tetragonal AlPtO4 [I41md] | PBE0 | calculated smallest direct gap: 1.09 eV | density ρ: 8.12 g/cc | energy relative to the most stable decomposition products: 100 meV atom⁻¹
ternary skutterudite Ge3Ir2Se3 [R-3] | r2SCAN+rVV10 | heat of formation: -0.52 eV atom⁻¹